{"formula": "Si(OEt)4 adsorbed on bare bixbyite Y2O3(111)", "case": "not dissociated, surface concentration 0.52E14 cm-2", "xc": "r²SCAN+rVV10", "shortest bond from adsorbate O to surface Y [Å]": 2.40, "shortest bond from adsorbate Si to surface O [Å]": 1.67, "largest change in Si-O bond length on adsorption [Å]": 0.198, "largest change in C-O bond length on adsorption [Å]": -0.019, "largest change in C-H bond length on adsorption [Å]": 0.013}